Relaxed structures from a DFT study of Cl on O's site next to a vacancy of Zr in ZrO2 (P21/c); at a 3-fold site of O

They can include metastable forms, forms that only their symmetry keeps from distorting, and reference structures, such as a clean host or a free molecule. Many lattices were held, and may come from another functional. Learned potentials proposed many of the starting structures, and made any amorphous part.

A supercell with the defect (1 Cl, 47 O and 23 Zr atoms, charge -1), relaxed in r2SCAN:
71
Lattice="-6.0151 5.2249 5.2704 -6.0151 -5.2249 5.2704 3.43 0 10.5114" pbc="T T T"
Zr -1.814 -0.102 3.838
O -3.544 0.785 3.883
Zr -4.674 -2.838 4.129
Zr -4.682 2.366 4.138
O -2.887 -1.818 4.329
O -1.086 1.288 5.195
O -0.616 -1.236 5.343
O -5.752 3.969 5.341
O -5.719 -1.246 5.389
O -3.967 -3.423 6.116
O -4.031 1.904 6.235
Zr -2.188 -2.4 6.337
Zr -7.23 -2.314 6.377
Zr -2.223 2.842 6.379
Zr -5.042 0.231 6.832
Zr 0.1 0.205 6.795
O -3.308 -0.817 7.033
O -1.49 1.34 7.745
O -6.733 -3.851 7.811
O -6.671 1.323 7.816
O -6.464 3.903 7.887
O -6.168 -1.329 8.015
O -1.001 -1.35 7.952
O -4.412 -4.374 8.72
O 0.806 0.851 8.747
O -9.53 0.802 8.764
O -4.365 0.857 8.754
Zr -7.78 -0.223 9.02
Zr -2.57 -0.208 9.029
Zr 2.555 -0.24 8.955
Zr -5.558 2.398 9.424
Zr -5.527 -2.806 9.463
O -8.919 -1.793 9.688
O -3.887 -1.688 9.702
O -3.862 3.507 9.673
O -2.024 1.371 10.28
O -7.131 1.277 10.425
O -1.582 -1.41 10.465
O -6.648 -1.249 10.667
O -4.752 -3.491 11.348
O -4.82 1.752 11.341
O 0.361 1.764 11.548
Zr -3.002 -2.356 11.619
Zr -2.985 2.718 11.645
Cl 0.318 0.106 11.727
Zr -11.155 0.235 12.06
Zr -5.978 0.231 12.087
O -4.282 -0.88 12.34
O -9.398 -0.798 12.316
O -4.2 4.322 12.34
O -2.382 -3.95 13.021
O -7.586 1.364 13.046
O -2.576 1.436 13.195
O -1.834 3.881 13.227
O -2.04 -1.485 13.313
O -7.115 -1.36 13.284
O -5.286 0.799 14.036
Zr -3.445 -0.23 14.19
Zr -8.67 -0.221 14.283
Zr -6.446 -2.83 14.665
Zr -6.432 2.426 14.685
O -4.689 -1.773 15.041
O -4.625 3.413 14.957
O -2.841 -3.95 15.68
O -7.955 1.207 15.687
O -2.836 1.239 15.746
O -7.478 -1.299 15.903
O -5.698 1.917 16.75
Zr -3.82 2.685 16.795
Zr -6.835 0.194 17.313
O -5.057 -0.838 17.573

A supercell with the defect (1 Cl, 47 O and 23 Zr atoms, charge -1), relaxed in HSE06:
71
Lattice="-6.0151 5.2249 5.2704 -6.0151 -5.2249 5.2704 3.43 0 10.5114" pbc="T T T"
Zr -1.805 -0.101 3.838
O -3.49 0.851 3.803
Zr -4.678 -2.846 4.135
Zr -4.678 2.362 4.135
O -2.916 -1.776 4.364
O -1.072 1.288 5.186
O -5.732 -1.25 5.404
O -0.628 -1.241 5.355
O -5.761 3.963 5.351
O -3.949 -3.458 6.093
O -4.003 1.852 6.196
Zr -2.192 -2.396 6.338
Zr -7.238 -2.31 6.379
Zr -2.23 2.845 6.377
Zr -5.043 0.225 6.844
Zr 0.104 0.204 6.8
O -3.331 -0.854 7.073
O -1.479 1.339 7.736
O -6.715 -3.853 7.801
O -6.655 1.321 7.811
O -6.489 3.898 7.89
O -6.186 -1.33 8.029
O -1.011 -1.346 7.961
O -4.398 -4.35 8.702
O -9.513 0.836 8.735
O -4.353 0.878 8.737
O 0.816 0.867 8.727
Zr -7.787 -0.223 9.021
Zr -2.574 -0.214 9.032
Zr 2.55 -0.247 8.955
Zr -5.553 2.392 9.435
Zr -5.523 -2.807 9.468
O -8.942 -1.75 9.723
O -3.909 -1.66 9.736
O -3.88 3.528 9.706
O -2.021 1.378 10.264
O -7.123 1.281 10.418
O -1.598 -1.429 10.463
O -6.662 -1.251 10.677
O -4.74 -3.513 11.33
O -4.81 1.729 11.324
O 0.386 1.741 11.495
Zr -3.012 -2.359 11.621
Zr -2.988 2.715 11.644
Cl 0.325 0.111 11.694
Zr -11.154 0.238 12.062
Zr -5.977 0.23 12.089
O -4.296 -0.899 12.361
O -9.428 -0.839 12.354
O -4.211 4.304 12.363
O -2.374 -3.959 13.016
O -7.577 1.361 13.038
O -2.578 1.438 13.196
O -1.844 3.882 13.234
O -2.064 -1.499 13.328
O -7.129 -1.358 13.292
O -5.28 0.813 14.013
Zr -3.454 -0.231 14.186
Zr -8.679 -0.227 14.288
Zr -6.445 -2.828 14.66
Zr -6.431 2.421 14.687
O -4.631 3.42 14.971
O -4.701 -1.754 15.058
O -2.828 -3.951 15.674
O -7.944 1.199 15.682
O -2.821 1.238 15.741
O -7.491 -1.305 15.911
O -5.678 1.884 16.717
Zr -3.811 2.672 16.784
Zr -6.835 0.193 17.314
O -5.069 -0.859 17.6

A supercell with the defect (1 Cl, 47 O and 23 Zr atoms, charge -1), relaxed in PBEsol:
71
Lattice="-6.0151 5.2249 5.2704 -6.0151 -5.2249 5.2704 3.43 0 10.5114" pbc="T T T"
Zr -1.796 -0.107 3.834
O -3.5 0.831 3.812
Zr -4.677 -2.848 4.134
Zr -4.684 2.356 4.136
O -2.904 -1.789 4.354
O -1.078 1.288 5.194
O -5.755 3.968 5.347
O -5.722 -1.244 5.394
O -0.618 -1.238 5.351
O -3.954 -3.443 6.104
O -4.009 1.867 6.204
Zr -2.186 -2.39 6.34
Zr -7.23 -2.31 6.377
Zr -2.22 2.849 6.379
Zr -5.049 0.233 6.841
Zr 0.098 0.21 6.799
O -3.327 -0.84 7.062
O -1.488 1.339 7.743
O -6.722 -3.854 7.807
O -6.666 1.322 7.815
O -6.466 3.895 7.891
O -6.172 -1.331 8.024
O -1.006 -1.349 7.957
O -4.4 -4.362 8.711
O -9.514 0.825 8.746
O -4.356 0.87 8.748
O 0.812 0.856 8.74
Zr -7.778 -0.231 9.023
Zr -2.57 -0.216 9.031
Zr 2.555 -0.248 8.956
Zr -5.562 2.389 9.43
Zr -5.524 -2.813 9.465
O -8.935 -1.765 9.711
O -3.898 -1.671 9.726
O -3.873 3.516 9.697
O -2.028 1.373 10.276
O -7.13 1.278 10.424
O -1.583 -1.416 10.468
O -6.652 -1.25 10.673
O -4.744 -3.502 11.342
O -4.815 1.743 11.337
O 0.387 1.751 11.505
Zr -3.005 -2.356 11.624
Zr -2.987 2.727 11.649
Cl 0.333 0.095 11.698
Zr -11.156 0.241 12.06
Zr -5.982 0.236 12.091
O -9.418 -0.826 12.34
O -4.293 -0.893 12.354
O -4.207 4.315 12.352
O -2.379 -3.954 13.023
O -7.586 1.363 13.046
O -2.586 1.437 13.2
O -1.835 3.881 13.231
O -2.049 -1.49 13.32
O -7.121 -1.361 13.289
O -5.285 0.803 14.027
Zr -3.453 -0.238 14.193
Zr -8.671 -0.234 14.289
Zr -6.45 -2.838 14.667
Zr -6.437 2.415 14.685
O -4.628 3.409 14.957
O -4.699 -1.76 15.053
O -2.835 -3.949 15.677
O -7.954 1.203 15.69
O -2.829 1.237 15.746
O -7.481 -1.301 15.908
O -5.687 1.9 16.732
Zr -3.813 2.686 16.787
Zr -6.834 0.198 17.316
O -5.064 -0.852 17.589

A supercell with the defect (1 Cl, 47 O and 23 Zr atoms, charge -1), relaxed in RPBE:
71
Lattice="-6.0151 5.2249 5.2704 -6.0151 -5.2249 5.2704 3.43 0 10.5114" pbc="T T T"
Zr -1.826 -0.102 3.839
O -3.583 0.737 3.941
Zr -4.674 -2.834 4.125
Zr -4.684 2.364 4.14
O -2.867 -1.849 4.299
O -1.097 1.288 5.201
O -0.606 -1.231 5.335
O -5.741 3.972 5.335
O -5.712 -1.243 5.379
O -3.984 -3.392 6.14
Zr -2.186 -2.397 6.336
O -4.052 1.943 6.27
Zr -7.229 -2.316 6.376
Zr -2.22 2.844 6.378
Zr -5.04 0.236 6.825
Zr 0.102 0.211 6.791
O -3.29 -0.787 7.001
O -1.5 1.344 7.75
O -6.745 -3.85 7.817
O -6.685 1.325 7.82
O -0.992 -1.352 7.949
O -6.455 3.906 7.882
O -6.156 -1.33 8.007
O -4.425 -4.399 8.739
O -9.547 0.774 8.792
O -4.38 0.834 8.774
O 0.798 0.837 8.763
Zr -7.778 -0.226 9.021
Zr -2.567 -0.205 9.026
Zr 2.557 -0.239 8.954
Zr -5.562 2.401 9.416
Zr -5.529 -2.81 9.46
O -3.848 3.486 9.639
O -8.9 -1.828 9.658
O -3.864 -1.717 9.669
O -2.026 1.363 10.292
O -7.14 1.273 10.43
O -1.566 -1.387 10.474
O -6.635 -1.245 10.661
O -4.762 -3.469 11.366
O -4.829 1.775 11.357
Zr -2.993 -2.348 11.617
O 0.337 1.779 11.597
Zr -2.979 2.717 11.643
Cl 0.318 0.1 11.76
Zr -11.153 0.237 12.058
Zr -5.977 0.239 12.087
O -4.269 -0.861 12.319
O -9.373 -0.762 12.281
O -4.188 4.34 12.316
O -2.392 -3.939 13.025
O -7.594 1.37 13.053
O -2.569 1.432 13.189
O -1.824 3.877 13.22
O -2.014 -1.468 13.3
O -7.101 -1.362 13.278
O -5.291 0.79 14.057
Zr -3.438 -0.231 14.19
Zr -8.665 -0.222 14.279
Zr -6.446 -2.833 14.666
Zr -6.434 2.43 14.686
O -4.622 3.409 14.948
O -4.68 -1.791 15.022
O -2.852 -3.952 15.682
O -7.965 1.211 15.691
O -2.851 1.239 15.748
O -7.467 -1.293 15.898
O -5.714 1.948 16.784
Zr -3.825 2.693 16.802
Zr -6.836 0.2 17.314
O -5.048 -0.819 17.548
